{"compound": "an O vacancy with added 2 H near the interface of monoclinic HfO2(001) on amorphous SiO2", "system": "0.7 Å into the monoclinic HfO2 from interface 1", "method": "HSE06 hybrid DFT", "remark": "one site in one model; this method missed its lab check", "transition level above valence band of monoclinic HfO2 (+2/0) [eV]": 3.73, "transition level above valence band of monoclinic HfO2 (0/-1) [eV]": 5.51, "transition level above valence band of monoclinic HfO2 (-1/-2) [eV]": 5.54}